DFT results

DFT-HSE06 gives NiAs-type AlAs in P63/mmc (-2.4% biaxial strain in the (0001) plane) a lowest optical phonon at the zone centre (negative if imaginary) of 162.8 cm⁻¹.
DFT-HSE06 predicts that wurtzite gallium(III) nitride (+3% biaxial strain parallel to (10-10), zero out-of-plane strain) has a lowest optical phonon at the zone centre (negative if imaginary) of 146.1 cm⁻¹.
DFT-HSE06 predicts that In3AlAs3Sb in Pmm2, #25 (at 1 GPa) has a lowest optical phonon at the zone centre (negative if imaginary) of 42.99 cm⁻¹.
DFT-PBEsol predicts that MoRhCu in Imm2, #44 has a lowest optical phonon at the zone centre (negative if imaginary) of 153.6 cm⁻¹.
PET-OMAD-S (machine-learned potential) gives TaW2Ga in P4/mmm, #123 a lowest optical phonon at the zone centre (negative if imaginary) of 125.7 cm⁻¹.
DFT-HSE06 predicts that YTaAs in I4/mmm, #139 (ε_biax = +1.5% in the (001) plane) has a lowest optical phonon at the zone centre (negative if imaginary) of 120.0 cm⁻¹.
DFT-PBEsol predicts that V4ZnC2S in P-6m2, #187 has a lowest optical phonon at the zone centre (negative if imaginary) of 104.9 cm⁻¹, a resistivity from phonons at 300 K (in the basal plane) of 37.67 μΩ cm, a resistivity from phonons at 300 K (along c) of 46.76 μΩ cm, an electron-phonon coupling constant λ of 0.420 and an electrons' mean free path at 300 K of 3.619 nm.
DFT-HSE06 predicts that GaAl3Sb3As in Pmm2, #25 (ε_biax = +0.75% in the (100) plane) has a lowest optical phonon at the zone centre (negative if imaginary) of 65.70 cm⁻¹.
PET-OMat-S (machine-learned potential) gives Ta2TiRh9 in P-3m1, #164 a lowest optical phonon at the zone centre (negative if imaginary) of 96.97 cm⁻¹.
SevenNet-l3i5 (machine-learned potential) gives TaNbAsP in Pmm2, #25 (ε_biax = -1% in the (001) plane) a lowest optical phonon at the zone centre (negative if imaginary) of 61.74 cm⁻¹.
DFT-r2SCAN predicts that Ru2GaAl in Fm-3m (on the lattice of Co2GaAl) has a lowest optical phonon at the zone centre (negative if imaginary) of 261.5 cm⁻¹.
DFT-PBEsol predicts that KRhTe2 in R-3m, #166 has a lowest optical phonon at the zone centre (negative if imaginary) of 86.16 cm⁻¹.
DFT-HSE06 gives Na2AcLuSe4 in P2/m, #10 a lowest optical phonon at the zone centre (negative if imaginary) of 48.53 cm⁻¹.
MACE-MPA-0 (machine-learned potential) gives MgHgSn2P4 in I-4 (-1.6% uniaxial strain along [001]) a lowest optical phonon at the zone centre (negative if imaginary) of 43.49 cm⁻¹.
MACE-MPA-0+D3(BJ) (machine-learned potential) predicts that Cd4SnS5 in Imm2 has a lowest optical phonon at the zone centre (negative if imaginary) of 21.84 cm⁻¹.
DFT-r2SCAN gives PbGe in P63mc, #186 (remark: metallic, and in good metals electrons carry most of the heat; the lattice part leaves out scattering by electrons, so may be too high) a lowest optical phonon at the zone centre (negative if imaginary) of 24.05 cm⁻¹, a mean lattice thermal conductivity at 300 K of 15.06 W/(m K), a lattice thermal conductivity across the c axis at 300 K of 14.89 W/(m K) and a mean lattice thermal conductivity at 300 K with a single isotope of each element of 15.57 W/(m K).